- hexagonal ZIS in No. 164: HSE06 with spin-orbit coupling Eg,dir − Eg (HSE06+SOC) 0.02 eV, SOC-induced band gap narrowing (HSE06) 0.00 eV
- beta′-molybdenum(VI) oxide, substitutional Ge impurity at the Mo site (Ge_Mo): r2SCAN, against HSE06's band edges defect donor level below the conduction band edge 1.13 eV, EA − EV 1.69 eV, deepest defect energy level (above the VBM or below the CBM, whichever is closer) 1.13 eV
- CaSb2F12 in P-1: r2SCAN+D3 layer exfoliation energy 14.4 meV Å⁻²
- LiTl₃Mo₂O₈ in No. 186: HSE06 hybrid DFT computed VBM–CBM gap 4.98 eV